hybrid DFT (HSE06) predicts that a Mg-on-Ga substitution paired with a F-on-N substitution in wurtzite GaN (P63mc, #186) (charge 0, spin 1/2, about C1 symmetry, nucleus: Ga with 4 N at 1.94 to 1.95 Å, 3.14 Å from the atom with the most spin) (remark: this charge is never the stable one) has a ⁶⁹Ga quadrupolar coupling constant C_Q of 2.49 MHz, a η_Q of 0.59, an atomic spin population (Voronoi partitioning) of 0.010 electrons, a spin-up minus spin-down s occupation in the atom's PAW sphere of 0.004 electrons, a l = 1 component of the spin population in the atom's PAW sphere of 0.004 electrons and a d-orbital spin population in the atom's PAW sphere of 0.002 electrons.